compound	symmetry	system	theory	result
GaSb (gallium antimonide)	No. 12	-	DFT (r2SCAN)	cell volume per atom 29.1 Å3/atom
ordered GaP0.8Sb0.2	No. 160	P = 1.5 GPa	hybrid DFT (HSE06)	computed bandgap 0.67 eV